- slab model of the monoclinic Hf0.5Zr0.5O2 (010) surface (P21/c, free-standing, 6 cation layers), Hf and Zr in alternate planes, with 1 NH3 taken up on each face per 27 Å² cell: HSE06 on r2SCAN+rVV10 geometries (remark: not checked against measurements; sensitive to the arrangement of H; the k-mesh can miss a band edge) electron affinity χ referenced to the bulk CBM on the side with the higher vacuum level 2.03 eV, Eea relative to the bulk conduction-band edge (face with the lower vacuum energy) 1.98 eV
- slab model of the tetragonal HfO2 (100) surface (P42/nmc, free-standing, 8 cation layers), indexed on a 3.6 × 3.6 × 5.2 Å cell, with 3 NH3 taken up on each face per 37 Å² cell: r2SCAN+rVV10 (remark: not checked against measurements; some molecules are loosely bound and turn easily; sensitive to the arrangement of H; the k-mesh can miss a band edge) electron affinity χ referenced to the bulk CBM on the side with the higher vacuum level 0.29 eV, Eea relative to the bulk conduction-band edge (face with the lower vacuum energy) 0.23 eV
- isolated slab with 8 metal-atom layers built from bulk ferroelectric Pca21 ZrO2 in the (011) orientation, polar axis c, with 1 × (NH2⁻ added on the positive face and H⁺ added on the negative face) per 38 Å² cell: HSE06 on r2SCAN+rVV10 geometries (remark: not checked against measurements; sensitive to the arrangement of H; the k-mesh can miss a band edge) electron affinity χ of the positively poled surface, referenced to the bulk conduction band minimum 2.28 eV, bulk-referenced electron affinity (negative polarization face) 1.27 eV